{"compound": "MgCdS2", "space_group": "R3m", "system": "+1.5% biaxial strain in the (0001) plane", "method": "mBEEF", "cell volume per atom [Å³/atom]": 24.6}
{"compound": "Ag2 Be1 Br1 I3", "space_group": "Cm", "method": "PBEsol", "cell volume per atom [Å³/atom]": 32.2}